Calculated properties

Compound, System, Theory, Remark, IAO atomic charge of gallium in the electronic ground state [e]
a-HfO2-coated a-InGa3Zn2O8, Ga atom (bonded to 4 O at 1.84 to 1.87 Å; 2.4 Å from the defect's centre; 2.3 Å into the amorphous InGa3Zn2O8 from the interface) at an O vacancy with added H (charge +3; 4.2 Å into the amorphous InGa3Zn2O8 from the interface) in a stack, HSE06 hybrid DFT, one small model of the interface; includes a wider rearrangement of the stack; atoms move off their sites; the passivant doesn't stay bonded at the defect, 1.10